Computed values

Mg2Si (Fm-3m), (111) surface, 11.0 Å film; r2SCAN+rVV10; ionization energy: 3.43 eV